When HfZrCoNi (space group Amm2) (+1% isotropic strain within the (001) plane) is calculated with r2SCAN, the lattice parameter a is 4.099 Å, the unit cell dimension b is 3.248 Å, the unit-cell parameter c is 9.670 Å, the ρ is 9.992 g/cm3, the nearest-neighbor distance averaged over all atoms is 2.640 Å and the shortest bond length from Zr to its first coordination sphere is 2.667 Å. When InAlP2 (space group P3m1) (-1.5% uniaxial strain along [0001]) is calculated with r2SCAN, the lattice parameter a is 4.020 Å, the unit-cell parameter c is 6.510 Å, the ρ is 3.713 g/cm3, the nearest-neighbor distance averaged over all atoms is 2.405 Å, the shortest bond length from P to its first coordination sphere is 2.348 Å and the longest P bond length in the first coordination shell is 2.540 Å.